Computed values

Within r2SCAN+rVV10, Pt(111) on HfS3(001) (remark: this method failed a lab check: work of separation) is found to have a work per unit area to separate the interface into two free surfaces of 1.08 J m-2. Within r2SCAN+rVV10, ZrS2(0001) on La2O2S(0001) is found to have a work per unit area to separate the interface into two free surfaces of 0.384 J m-2, a shortest interatomic distance across the interface of 3.00 Å and a dipole-induced potential shift at the interface of 0.610 eV.